First-principles data

DD-PBE0 on HSE06 geometries run on monoclinic HfO2 [P21/c], Nb on Hf's site next to interstitial H, charge +1, spin 1/2, about C1 symmetry, nucleus: O with 1 Nb at 2.09 Å and 3 Hf at 2.15 to 2.25 Å, 2.09 Å from the atom with the most spin finished: ¹⁷O Fermi contact term = -0.46 MHz, ¹⁷O anisotropic HFCC A_aniso (A∥ = A_iso + 2A_aniso) = -6.50 MHz, C_Q(¹⁷O) = -1.28 MHz, Voronoi atomic spin population ρ = 0.048 electrons
PBEsol on HSE06 geometries run on sapphire (Al2O3), oxygen self-interstitial complexed with lanthanum at the aluminum position (O_i–La_Al), charge +2, spin 1, about C1 symmetry, nucleus: O with 3 Al at 1.85 to 1.94 Å, 1 O at 2.10 Å and 1 La at 2.25 Å, 2.1 Å from the atom with the most spin finished: ¹⁷O Fermi contact term = -25.8 MHz, ¹⁷O anisotropic HFCC A_aniso (A∥ = A_iso + 2A_aniso) = -25.2 MHz, C_Q(¹⁷O) = -4.10 MHz, Voronoi atomic spin population ρ = 0.312 electrons